{"compound": "ordered Mg0.25Zn0.75O", "space_group": "Pm, #6", "method": "rigid-ion Morse (force field)", "relative energy E_rel (reference: Cc ordering) [meV atom⁻¹]": -0.036}